HSE06 on r2SCAN geometries gives an extra Mg atom in amorphous Y2O3 (charge +2, mean over cells) (remark: not checked against measurements; a learned potential made the glass) a barrier to diffuse 10 Å from its lowest-energy site of 3.40 eV.